Computed values

HfUN$_2$ (No. 123) was studied in MACE-MPA-0 (machine-learned potential), where its average volume per atom equals 13.1 Å3/atom.

Within MACE-MPA-0 (machine-learned potential), a tin substitutional on gallium in LaRu$_2$Ga$_2$B (No. 123) (1 in every 8 substituted) is found to have a ΔE$_{sub}$ of 0.47 eV.

Within PET-OMat-S (machine-learned potential), a bismuth substitutional on zinc in Ca$_5$ZnO$_6$ (No. 12) (1 in every 4 substituted) is found to have a ΔE$_{sub}$ of 1.21 eV.

Within rev-vdW-DF2, a two-dimensional (2D) nanosheet of HfZrSSe$_3$ (No. 8) (2-layer-thick film) is found to have a CBM depth below vacuum of 5.40 eV.

Within SevenNet-l3i5+D3(BJ) (machine-learned potential), a two-dimensional (2D) nanosheet of Sr$_2$SnI$_6$ (No. 12) (2-layer-thick film) is found to have an energy of cleavage of 0.18 J/m².

Within DFT (r2SCAN), a neutral barium interstitial in Ba$_2$ScIrO$_6$ (No. 225) (30-site supercell) is found to have a DOS near E$_F$ (about ±0.4 eV) of 0.244 states/eV per atom, a near-E$_F$ spin polarization of -72.59 %, a M$_{tot}$ per cell of 4 Bohr magnetons and a maximum local spin moment of 0.857 Bohr magnetons.

Within DFT (LDA), a NbW$_2$Mo$_4$(110) slab (No. 69) (film thickness 6.4 Å) is found to have a DOS near E$_F$ (about ±0.2 eV) of 0.989 states/eV per atom.

a TiMoAl$_2$(010) slab (No. 44) (film thickness 12.6 Å) was studied in DFT-PBEsol, where its DOS near E$_F$ (about ±0.2 eV) equals 0.686 states/eV per atom.

Within DFT-PBEsol, a silver substitutional on cadmium (site 2 of 3) in Cd$_3$Zn$_4$Te$_7$ (No. 160) (1 in every 9 substituted) (remark: doubtful) is found to have a M$_{tot}$ per cell of 0.436 Bohr magnetons and a maximum local spin moment of 0.040 Bohr magnetons.

Within hybrid DFT (HSE06), the (110) surface of Ag4Cu (P4/mmm) (8.0 Å film) is found to have a calculated bandgap of 0.00 eV.

an IrCo$_4$(100) slab (No. 87) (film thickness 8.4 Å) was studied in DFT (r2SCAN), where its avg. NN distance r$_{NN}$ equals 2.441 Å, its vertical distance between the film's topmost and bottommost nuclei equals 7.561 Å and its minimum atomic pair distance r$_{min}$ equals 2.346 Å.

Within rMS-RPBEl, Ga$_2$AlP$_2$As (No. 25) is found to have a calculated largest gap near E$_F$ of 1.514 eV and a calculated energy of the lowest unoccupied state relative to the highest occupied state of 1.514 eV.

SnPtTa$_4$S$_{12}$ (No. 2) was studied in rev-vdW-DF2, where its calculated bandgap equals 0.00 eV.

A germanium substitutional on aluminum in YAlC (No. 63) (1 in every 12 substituted) was studied in hybrid DFT (HSE06), where its DOS near E$_F$ (about ±0.4 eV) equals 0.150 states/eV per atom.

Within DFT (LDA), Te substituting for Sb (site 1 of 3) in Ga4AlSb5 (I-4m2) (1 in 15) (remark: doubtful: it includes the strain energy of another functional's geometry) is found to have a ΔE$_{sub}$ of 0.41 eV.

Within hybrid DFT (HSE06), a neutral vacancy on the tin sublattice in a sheet of MgSnAt$_4$ (36-site supercell) is found to have a valence band maximum below the vacuum level of 5.86 eV.

An yttrium substitutional on strontium in SrPd$_4$Si (No. 51) (1 in every 4 substituted) was studied in DFT (r2SCAN), where its DOS near E$_F$ (about ±0.4 eV) equals 0.316 states/eV per atom.

A neutral Cu-on-In antisite in ScCu9In2 (C2/m) (36-atom cell, from the pure elements) was studied in r2SCAN+D3(BJ), where its ΔE$_f$ equals 0.70 eV.

Within WC, a (100)-oriented film of ScNi$_2$B$_2$C (roughly 8 angstroms thick, using the ordered phase's crystallographic axes) is found to have an E$_{vac}$ − E$_F$ of 4.44 eV.

Within DFT-PBEsol, a nickel substitutional on vanadium in zircon-type LuVO$_4$ (1 in every 6 substituted) is found to have a M$_{tot}$ per cell of 1 Bohr magnetons and a maximum local spin moment of 0.481 Bohr magnetons.

Within DFT-PBEsol, Sm$_2$Mo$_2$C$_3$ (No. 12) is found to have a formation energy per atom of -0.19 eV atom⁻¹.

Within AM05, a neutral La vacancy in LaRh2P2 (P4/nmm) (40-atom cell, from the pure elements) (remark: doubtful: it includes the strain energy of another functional's geometry) is found to have a ΔE$_f$ of 5.27 eV.

Within DFT (r2SCAN), Se substituting for Sb (site 1 of 4) in Al6NAsSb4 (C2) (1 in 16) is found to have a unit-cell parameter a of 5.757 Å, a lattice constant b of 17.13 Å, a lattice parameter c of 5.783 Å, an average distance from the impurity site to the 4 nearest atoms of 2.542 Å and a volumetric strain based on volume per atom of -0.818 %.

Within SevenNet-l3i5 (machine-learned potential), a neutral vacancy on the oxygen sublattice in Li$_3$BaTa$_4$O$_{12}$ (No. 204) (40-atom host supercell, chemical potentials taken from the elemental phases) is found to have a ΔE$_f$ of 6.41 eV.

Co$_2$CuAl$_2$ (No. 166) was studied in SOGGA, where its DOS near E$_F$ (about ±0.4 eV) equals 1.004 states/eV per atom, its near-E$_F$ spin polarization equals -48.78 % and its maximum local spin moment equals 1.134 Bohr magnetons.

Within BEEF-vdW, a neutral vacancy on the scandium sublattice (site 4 of 4) in Sc$_4$InGa$_3$N$_8$ (No. 156) (48-site supercell) is found to have a calculated largest gap near E$_F$ of 0.862 eV and a calculated energy of the lowest unoccupied state relative to the highest occupied state of 0.000 eV.

Within hybrid DFT (HSE06), BaInGa$_2$Ge (No. 5) is found to have a DOS near E$_F$ (about ±0.2 eV) of 0.214 states/eV per atom.

Neutral molybdenum on the tantalum site (site 4 of 5) in Ta$_7$Mo (No. 47) (32-site supercell) was studied in r2SCAN+D3(BJ)-ATM, where its DOS near E$_F$ (about ±0.4 eV) equals 1.074 states/eV per atom.

Within optB88-vdW, RhAl$_5$ (No. 140) is found to have a DOS near E$_F$ (about ±0.4 eV) of 0.333 states/eV per atom.

MgNiO3 (R-3) was studied in hybrid DFT (HSE06) (remark: doubtful), where its direction-averaged hole mass m$_h$ (harmonic mean) equals 1.474 m_e.

a Bi$_2$Te$_2$Se(010) slab (No. 11) (film thickness 4.3 Å) was studied in DFT (r2SCAN), where its CBM depth below vacuum equals 4.63 eV.

a LaZnPO(100) slab (No. 129) (film thickness 12.0 Å) was studied in r2SCAN+rVV10, where its valence band maximum below the vacuum level equals 4.00 eV.